Calculations on P incorporated on the O sublattice in bixbyite In$_2$O$_3$ in Ia$\bar{3}$, cubic (charge +2, spin 1/2, about C1 symmetry, nucleus: In with 5 O at 2.11 to 2.23 Å and 1 P at 2.74 Å, 2.74 Å from the atom with the most spin) with DD-PBE0 on HSE06 geometries (remark: this charge is never the stable one; the isotropic part lacks core polarization) yield a Fermi contact hyperfine parameter a of ¹¹⁵In of -2.84 MHz and an anisotropic ¹¹⁵In hyperfine interaction constant b (A∥ = a + 2b) of 21.5 MHz.